DFT results

| compound | case | functional | strain energy per atom [meV atom⁻¹] | average in-plane stress (tensile positive) [GPa] |
|---|---|---|---|---|
| wurtzite zinc monosulfide | under biaxial strain of -2.4% in the (11-20) plane | Stillinger-Weber (force field) | 8.080 | -3.031 |